First-principles data

transition-state theory on r2SCAN+rVV10 run on amorphous SiO2 with 4.1×10¹⁴ OH/cm², reaction O-H* + NiCp2 → O-Ni(C5H5)* + CpH (NiCp2 = bis(cyclopentadienyl)nickel) at a full inhibitor layer of (dimethylamino)trimethylsilane (bound by SiMe3(NMe2) + H* → SiC3H9* + C2H7N; 2.8 per nm²), less one molecule per cell,, 1.45 nm² cell, gas at 10 Pa (remark: not checked against measurements; one patch of a glass that a learned potential made; the slab has a lower form; with estimated vibrations) finished: log10 of the first-order rate constant for desorption of the gaseous product in s⁻¹ at 250 °C = 8.6, log10 of the reactive sticking probability at 250 °C = -9.9
transition-state theory on optB88-vdW//r2SCAN+rVV10 run on amorphous Si3N4, surface groups: 4.3 NH2/nm² + 4.3 NH/nm², reaction [C4H10O3Si]H* + Ru(EtCp)2 → [C4H10O3Si]Ru(EtCp)* + EtCpH (Ru(EtCp)2 = bis(ethylcyclopentadienyl)ruthenium) at a full inhibitor layer of butyltrihydroxysilane (bound by Si(nBu)(OH)3 + NH2* → SiC4H11O3* + NH3; 3.4 per nm²), 1.16 nm² cell, gas at 10 Pa (remark: not checked against measurements; its edge-sharing tetrahedra may be unusually reactive; one patch of a glass that a learned potential made; the slab has a lower form; with estimated vibrations) finished: log10 of the first-order rate constant for desorption of the gaseous product in s⁻¹ at 250 °C = 10.8
transition-state theory on optB88-vdW//r2SCAN+rVV10 run on amorphous Ta2O5 with 4.7×10¹⁴ OH/cm², reaction O-H* + Ru(EtCp)(dmpd) → O-Ru(EtCp)* + Hdmpd (Ru(EtCp)(dmpd) = (2,4-dimethylpentadienyl)(ethylcyclopentadienyl)ruthenium), 1.27 nm² cell, gas at 10 Pa (remark: not checked against measurements; one patch of a glass that a learned potential made; the slab has a lower form) finished: log10 of the first-order rate constant for desorption of the gaseous product in s⁻¹ at 250 °C = 2.2
transition-state theory on HSE06-D3(BJ)//r2SCAN+rVV10 run on amorphous HfO2 with 6.7×10¹⁴ OH/cm², reaction O-H* + Si3H8 → O-SiH(SiH3)2* + H2, 1.19 nm² cell, gas at 10 Pa (remark: not checked against measurements; one patch of a glass that a learned potential made) finished: log10 of the first-order rate constant for desorption of the gaseous product in s⁻¹ at 250 °C = 13.0
transition-state theory on optB88-vdW//r2SCAN+rVV10 run on bare Mo(110), reaction [O]* + Ru(tmm)(CO)3 → [O]Ru(tmm)(CO)2* + CO (Ru(tmm)(CO)3 = tricarbonyl(trimethylenemethane)ruthenium) at a full inhibitor layer of acetic acid (bound by AcOH → C2H3O* + O* + ½ H2; 3.9 per nm²), less one molecule per cell,, 1.54 nm² cell, gas at 10 Pa (remark: not checked against measurements; with estimated vibrations) finished: log10 of the first-order rate constant for desorption of the gaseous product in s⁻¹ at 250 °C = -0.2
transition-state theory on optB88-vdW//r2SCAN+rVV10 run on bare TiN(100) slab, reaction [C6H6N]* + Mo(PhEt)2 → [C6H6N]Mo(PhEt)* + PhEt (Mo(PhEt)2 = bis(ethylbenzene)molybdenum) at a full inhibitor layer of aniline (bound by aniline → C6H6N* + ½ H2; 4.5 per nm²), less one molecule per cell,, 1.78 nm² cell, gas at 10 Pa (remark: not checked against measurements; with estimated vibrations) finished: log10 of the first-order rate constant for desorption of the gaseous product in s⁻¹ at 250 °C = 10.5
transition-state theory on ωB97M-V//r2SCAN+rVV10 run on Ge(100)-(2×1) with two H per dimer, one on each dimer atom, reaction Ge-H* + AsH3 → Ge-AsH2* + H2, 1.28 nm² cell, gas at 10 Pa (remark: not checked against measurements) finished: log10 of the first-order rate constant for desorption of the gaseous product in s⁻¹ at 250 °C = 12.9
transition-state theory on r2SCAN+rVV10 run on bare Cu(111), reaction [C2H4S2]H* + Ru(EtCp)2 → [C2H4S2]Ru(EtCp)* + EtCpH (Ru(EtCp)2 = bis(ethylcyclopentadienyl)ruthenium) at a full inhibitor layer of 1,2-ethanedithiol (bound by ethanedithiol → C2H5S2* + ½ H2; 6.1 per nm²), 1.48 nm² cell, gas at 10 Pa (remark: not checked against measurements; with estimated vibrations) finished: log10 of the first-order rate constant for desorption of the gaseous product in s⁻¹ at 250 °C = 2.6, log10 of the reactive sticking probability at 250 °C = -13.3